Computed values

Calculations on polar o-ZrO2 with 25% of the cations replaced by Sn (stress-free, one quasi-random Zr24Sn8O64 cell) with r²SCAN+rVV10 yield a mean Bader charge of Sn of 2.59 e, a mean Bader charge of Zr of 2.69 e and a mean Bader charge of O of -1.33 e.